{"compound": "GaGeCN", "space_group": "R3m", "system": "(10-11)-oriented surface", "method": "r2SCAN", "remark": "may be polar", "surface formation energy [J m-2]": 2.54}
{"compound": "CuInP2Se6", "space_group": "P-31c", "system": "(0001) surface", "method": "r2SCAN+rVV10", "surface formation energy [J m-2]": 0.15}
{"compound": "BaPbLa2Ga2O8", "space_group": "P2/m", "system": "(012)-oriented surface", "method": "r2SCAN", "surface formation energy [J m-2]": 0.88}
{"compound": "Ga4Si3O12", "space_group": "I-42d", "system": "(116)-oriented surface", "method": "r2SCAN", "surface formation energy [J m-2]": 1.32}